A Ga$_{\mathrm{Si}}$ center in Si$_2$CN$_4$ (silicon carbodiimide nitride) in Aea2, No. 41 was studied in DFT (r2SCAN), where its Bader charge of the Ga atom in charge state -1 equals 1.81 e.
SiH on (010)-oriented ScSi with a mixed Sc/Si terminating layer (crystal axes chosen so that c < a < b) was studied in r²SCAN+rVV10//rev-vdW-DF2 (remark: the same calculation in rev-vdW-DF2 missed its lab check; the program warned about an electronic state), where its formation energy with SiH$_4$(g) and H$_2$(g) as reference states equals -0.85 eV.
An ordered monolayer of the thiol C11H24S (R-SH → RS* + ½ H2, R = undecyl) on (110) face of bare tungsten was studied in BEEF-vdW on rev-vdW-DF2 geometries (remark: not checked against measurements; a small difference, which magnifies errors), where its incremental reaction energy per added molecule (3.54 → 4.04 nm⁻², negative if exothermic) equals -1.9 eV and its incremental reaction energy per added molecule (4.04 → 4.72 nm⁻², negative if exothermic) equals -2.6 eV.
Within r²SCAN+rVV10, HfO$_2$:Al (Pca2₁, 6.25% cation-site substitution, 1.56% of O sites vacant for charge balance) (Hf$_{30}$Al$_2$O$_{63}$ SQS (one configuration), (111) film strained biaxially by -2%, collective polarization reversal with role reversal of polar and spacer layers) (remark: this method missed its lab check; the polar phase is strongly distorted; the saddle didn't fully converge; real films switch at far lower fields) is found to have an intrinsic coercive field for forward switching, from the steepest slope of the energy path of 5.7 MV/cm and an intrinsic coercive field from max. dE/dP along the path, backward switching of 4.5 MV/cm.
the reaction NiCp2* → Ni(cyclo[CCHCHCHCH])(Cp)* + H* on Ni(111) was studied in r²SCAN+rVV10//rev-vdW-DF2 (remark: this method puts whole depositions too far uphill), where its ΔE of reaction with adsorbates at infinite separation equals -1.97 eV.
C on N's site next to a vacancy of N in β-Si3N4 in P63/m (charge +1, spin 1/2, on the N site with 3 Si at a mean 1.74 Å and the N site with 3 Si at a mean 1.74 Å, about C1 symmetry, nucleus: C with 3 Si at 1.82 to 1.85 Å, part of the defect and with the most spin) was studied in DD-PBE0 on HSE06 geometries (remark: this charge is never the stable one), where its carbon-13 contact hyperfine coupling equals 64.6 MHz, its axial component b of the carbon-13 hyperfine tensor (A∥ = a + 2b) equals 66.8 MHz and its Voronoi spin population of the atom equals 0.784 electrons.
Within RPBE, a Si dangling bond (backed by two Si and one O) near the interface of SiO2 on Si(001) (model 3) (0.7 Å into the Si from interface 2, total charge 0, reaction: Si-H → bare Si + H in a nearby bond) (remark: one path at one site in one model; the same calculation in HSE06 missed its lab check) is found to have a barrier for the forward reaction of 2.67 eV, a reverse barrier of 0.67 eV and a reaction energy (negative = exothermic) of 2.00 eV.
Within RPBE, Ni substituting for Si at the metastable form of the coincidence interface of Si-terminated NiSi2(111) with N-terminated TiN(111) (1 antisite/0.88 nm², 7:12 surface-cell match, twist angle 10.9°, strain in TiN of -2.8% and -2.8%) (remark: not checked against measurements; an idealized interface, with no sites tried inside the TiN; the clean interface may be only metastable) is found to have a solute binding energy at the most stable site relative to a substitutional site in bulk NiSi$_2$, negative if bound of 0.31 eV.
Within HSE06 ΔSCF, an O atom (bonded to 3 Al at 1.76 to 1.90 Å; 4.1 Å from the defect's centre; 2.8 Å into the amorphous Al2O3 from the interface) at an O vacancy (charge 0; 5.8 Å into the amorphous Al2O3 from the interface) in a stack of Al$_2$O$_3$/In$_{0.5}$Ga$_{0.5}$As(001) with the substrate ending in a cation plane (remark: atoms' shifts narrowly missed their lab check; one small model of the interface; the alloy is an ordered stand-in) is found to have an E$_B$ − ⟨E$_B$⟩ for O 1s (average taken inside the amorphous Al$_2$O$_3$ without the defect) of -0.61 eV.
Within B2GP-PLYP-D3(BJ)//ωB97X-D3(BJ), the AlBr$_2$(CO)⁺ + Br + 2e⁻ channel in electron ionization of gaseous AlBr$_3$(CO) (remark: not checked against measurements) is found to have an E$_{th}$ (thermochemical, 0 K) of 11.15 eV.
Within rev-vdW-DF2, substitutional Zn at a site 2.2 Å below the Rh(111) surface is found to have a height of Zn relative to the top atomic plane of the clean surface of -2.18 angstrom, a deviation of the zinc atom from the regular lattice position of 0.02 angstrom, a d$_{min}$(Zn–Rh) of 2.65 angstrom, a net Bader charge of Zn of 0.50 e and a Δr$_{max}$ (host atoms) of 0.02 angstrom.
CH3Cl adsorbed on Ru(0001) was studied in rev-vdW-DF2 (remark: this method missed its lab check on binding energies), where its Gibbs free energy change on adsorption (harmonic) at 200 °C and 10 Pa equals 0.44 eV, its Gibbs free energy change on adsorption (harmonic) at 300 °C and 10 Pa equals 0.66 eV and its Gibbs free energy change on adsorption (harmonic) at 400 °C and 10 Pa equals 0.87 eV.
Within scalar-relativistic Hartree-Fock, a pair of neutral Cr and As atoms in vacuum (lowest-lying state found, central collision (b = 0), energy in the centre-of-mass frame) (remark: not checked against measurements) is found to have a distance of closest approach r$_0$ at E = 1000 eV of 0.541 angstrom and a distance of closest approach r$_0$ at E = 3000 eV of 0.3814 angstrom.
Mo(NtBu)2(NMe2)2 adsorbed on amorphous HfO2 with 6.7 OH per nm² (intact molecule, surface coverage 0.42 nm^-2) was studied in r²SCAN+rVV10 (remark: not checked against measurements; one small patch, and a learned potential made the glass; at best metastable, as a reacted form is lower in r2SCAN+rVV10), where its E$_{slab}$+ads − E$_{slab}$ − E$_{ads}$,free equals -1.70 eV.
a-HfO$_2$/a-InGa$_3$Zn$_2$O$_8$ interface with a nearby oxygen vacancy (6.3 Å into the amorphous InGa3Zn2O8 from interface 1, total charge 0, reaction: the O vacancy + H2 → 2 H on its cations) was studied in RPBE (remark: one path at one site in one model; an end point may not be fully relaxed; not checked against measurements), where its barrier for the forward reaction equals 0.54 eV, its reverse barrier equals 0.65 eV and its reaction energy (negative = exothermic) equals -0.11 eV.
Within DFT (r2SCAN), a Ga atom (bonded to 4 O; 3.21 Å from the defect) at interstitial H (charge -1; as a hydroxyl; nearest metals Ga at 2.5 Å, Ga at 2.7 Å, In at 2.8 Å, In at 3.0 Å and Ga at 3.2 Å) in a-InGaZnO (In:Ga:Zn = 2:3:1) (remark: such values missed their lab check; a learned potential made the glass; it may ionize in a larger cell; metals trap two of the electrons, and in HSE06 such forms are almost never as stable as charge +1; the sign means little, as η is near 1) is found to have a ⁷¹Ga C_Q of -16.9 MHz and an electric-field-gradient (EFG) asymmetry η of 0.99.
Within DFT (PBEsol), zinc blende GaN with Zn on 33.3% of the cation sites and Ta on 16.7% of the cation sites (stress-free, one quasi-random Ga24Zn16Ta8N48 cell) (remark: not checked against measurements) is found to have a ΔE vs. wurtzite (B4) of 30.2 meV per formula unit.
gaseous PtMe2(cod) (name: (1,5-cyclooctadiene)dimethylplatinum) was studied in ωB97X-D3(BJ), where its Pt Hirshfeld charge equals 0.36 e, its Hirshfeld charge per methyl ligand equals -0.20 e and its Hirshfeld charge on the 1,5-cyclooctadiene ligand equals 0.05 e.
An O atom (neighbours Ga at 1.82 Å (which has 4 O), In at 2.10 Å (3 O), In at 2.13 Å (5 O); 2.24 Å from the defect) at an O vacancy holding one H (charge -1; as H on metal; the missing O was bonded to 2 In and 1 Ga; nearest metals Ga at 1.7 Å, In at 2.3 Å, In at 2.4 Å, Ga at 3.1 Å and In at 3.2 Å) in amorphous indium gallium oxide with an atomic In:Ga ratio of 1:1 was studied in HSE06 ΔSCF on r²SCAN geometries (remark: not checked against measurements; a learned potential made the glass; metals trap two of the electrons, and in HSE06 such forms are almost never as stable as charge +1; without the cell's charged background, about 0.2 eV higher per unit of positive charge), where its O 1s binding energy relative to the average for oxygen in the defect-free film equals -0.63 eV.
Co(CH3CH(CH2)NC(CH3)NCH(CH3)CH3) adsorbed on Al/Co-terminated CoAl(110) was studied in rev-vdW-DF2 (remark: the program warned about an electronic state), where its d(C–H) in the adsorbate equals 1.20 angstrom, its longest C–C bond in the adsorbed species equals 1.55 angstrom, its longest C-N bond length in the adsorbate equals 1.48 angstrom and its d(Co–N) in the adsorbate equals 1.93 angstrom.
Randomly distributed N interstitials in CuAl$_2$ (copper dialuminide) in I4/mcm, No. 140 (c = 2.9/100 per lattice site, no phonons, direction-averaged) was studied in LDA + Kubo-Greenwood on PBEsol geometries (remark: not checked against measurements), where its residual (zero-temperature) resistivity equals 25.7 μΩ cm and its specific residual resistivity of the defects ρ$_0$/c equals 9.0 μΩ cm per % of sites.
Mg on Si's site next to P on Si's site in alpha-quartz SiO2 in P3221 (charge -1, atom: P with 4 O at 1.47 to 1.56 Å, part of the defect) was studied in DFT (r2SCAN), where its QTAIM atomic charge of P in the ground state equals 3.79 e.
Within r²SCAN-D4//PBE0-D3(BJ), the gas-phase reaction AsH2Me → AsH + CH4 (remark: not checked against measurements) is found to have a reaction enthalpy ΔH$_r$ at T = 298 K of 114.2 kJ mol⁻¹.
polar orthorhombic (Pca21) ZrO2 with Y on 6.25% of the cation sites and F on 3.12% of the anion sites (stress-free, one quasi-random Zr30Y2O62F2 cell, uniform polarization reversal through the tetragonal structure) was studied in DFT (PBEsol) (remark: not checked against measurements), where its transition-state energy for polarization switching, relative to the initial polar state equals 41.9 meV per formula unit, its energy difference between the reversed and initial states at fixed dopant positions equals 9.8 meV per formula unit and its half of the polarisation reversal 2P_s along the c-axis equals 50.4 μC cm⁻².